| crystal | case | theory | remark | log10 of the defect's diffusivity in cm²/s (charge +2, at 100 °C) | log10 of the defect's diffusivity in cm²/s (charge +2, at 200 °C) | log10 of the defect's diffusivity in cm²/s (charge +2, at 300 °C) |
|---|---|---|---|---|---|---|
| an O vacancy in amorphous In-Ga-Zn oxide (In:Ga:Zn = 3:1:2) | 168-atom sample no. 5 | HSE06 (relaxed in HSE06) + transition-state theory with r²SCAN prefactors | a learned potential made the glass; not checked against measurements; the highest saddle's energy is only estimated | -15.6 | -12.5 | -10.5 |